Computed values

Calculations on the reaction N-Zr(NH2)2(NMe2)* + NH3 → N-Zr(NH2)3* + HNMe2 (co-reactant's ligand exchange; following N-H* + Zr(NMe2)4 → N-Zr(NMe2)3* + HNMe2 and then N-Zr(NMe2)3* + NH3 → N-Zr(NH2)(NMe2)2* + HNMe2 and then N-Zr(NH2)(NMe2)2* + NH3 → N-Zr(NH2)2(NMe2)* + HNMe2; the grafted Zr is bonded to one N, one NH and one NH2 of the surface) on β-Si3N4(0001) with 6.0 NH2 and 6.0 NH per nm² (1.50 nm² cell) with r2SCAN+rVV10 yield an equilibrium length of the product's newly created Zr-N bond of 2.08 Å.